Cs2Ag2F13 (space group P-1) / r2SCAN / magnetic moment 0.06 μB/atom